Calculated properties

I-42d AgAlS2(110) with a Fm-3m CdF2(110) overlayer, coincidence cell 3
functional: r2SCAN+rVV10
work of separation: 1.27 J/m²
shortest distance across: 1.71 Å
interface dipole: -1.47 eV

Ir(111)/Ti-ended CaTiO3(010)
functional: r2SCAN+rVV10
remark: this method failed a lab check: a work of adhesion's change between two substrates
work of separation: 1.49 J/m²
work of adhesion (at most twice the metal's surface energy): 1.49 J/m²
contact angle: 119 degrees

Pm-3m LuPd(100) on Fm-3m Co(100), fit 3
functional: r2SCAN+rVV10
work of separation: 3.39 J/m²
shortest distance across: 2.61 Å
contact potential: 0.0428 eV

Im-3m Mo(110) on Pm-3m HoTl(110)
functional: r2SCAN+rVV10
work of separation: 3.22 J/m²
shortest distance across: 2.73 Å
contact potential: 1.09 eV

P6_3mc ZnO(0001)A with a R-3m Th3N4(0001) overlayer
functional: r2SCAN+rVV10
work of separation: 2.79 J/m²
shortest distance across: 2.02 Å
interface dipole: 0.519 eV

P6_3/mmc SrAgP(10-14) with a Fm-3m NdSe(100) overlayer, coincidence cell 2
functional: r2SCAN+rVV10
remark: this method failed a lab check: work of separation
work of separation: 0.926 J/m²

F-43m GaAs(110) on Pm-3m RbCaF3(110)
functional: r2SCAN+rVV10
work of separation: 0.813 J/m²
shortest distance across: 1.93 Å
interface dipole: 1.15 eV

Pmc2_1 InGaN2(010) [wurtzite (10-10)] with a Fm-3m ScN(100) overlayer
functional: r2SCAN+rVV10
work of separation: 1.40 J/m²
shortest distance across: 2.20 Å
interface dipole: -0.635 eV